At the RPBE level, a (2 0 1)-oriented surface of Tb<sub>2</sub>MgPd<sub>2</sub> (P4/mbm) shows an O adsorption energy (RPBE) of -2.66 eV.
At the r2SCAN0 level, Be<sub>31</sub>CoO<sub>32</sub> (Fmm2) shows a ΔE<sub>f</sub> of -3.0 eV per atom.
At the DFT-r2SCAN level, Ti<sub>2</sub>Mn<sub>4</sub>Al<sub>3</sub> (P-3m1) shows a compression modulus of 91 GPa.
According to band alignment in G0W0 (on r2SCAN's bands), a (0001)-oriented surface of Li<sub>4</sub>Hf<sub>3</sub>S<sub>8</sub> (R-3m) has a G₀W₀ ionization energy (IE) of the lowest-energy facet of 5.16 eV and a depth of the G0W0 quasiparticle conduction band edge below the vacuum level of 3.22 eV.
According to r2SCAN+rVV10, Y2TeSe (R3m) has a compression modulus of 76 GPa.
At the DFT-r2SCAN level, a (10-10)-oriented surface of Pd<sub>7</sub>B<sub>3</sub> (P6<sub>3</sub>mc) shows a γ<sub>surf</sub> of 1.6 J m⁻².
At the r2SCAN+rVV10 level, RbYSe<sub>2</sub> (R-3m) shows a calculated density of 4.57 g/cm3, a formation energy ΔE<sub>cp</sub> relative to the most competing phases of -172 meV per atom and an E<sub>coh</sub> per atom of 4.69 eV per atom.
According to r2SCAN+rVV10, Bi<sub>11</sub>In<sub>20</sub>OsSe<sub>48</sub> (P1) (remark: the magnetic order is undecided) has a maximum magnetic moment on an individual atom of 0.52 μB, a magnetisation μ<sub>0M</sub> of 0.00 T and an energy of the lowest non-ferromagnetic order relative to the ferromagnetic state of -1 meV per magnetic atom.
According to DFT-r2SCAN, TiAuAl2 (P4/mmm) has a compression modulus of 132 GPa.
According to DFT-r2SCAN, a (1 0 1)-oriented surface of TaFeGe (Pnma) (remark: on (101), next to Fe and Ta) has a DFT-r2SCAN energy of side-by-side H<sub>2</sub> dissociation products of -1.38 eV.
According to DFT-r2SCAN, a (0 0 1)-oriented surface of YAuTe<sub>2</sub> (P-42<sub>1</sub>m) (slab: large) has an O adsorption energy (r2SCAN) of 0.682 eV.
According to DFT-r2SCAN, the (111) surface of FeCo4Al3 (P4/mmm) has a γ<sub>surf</sub> of 2.6 J m⁻².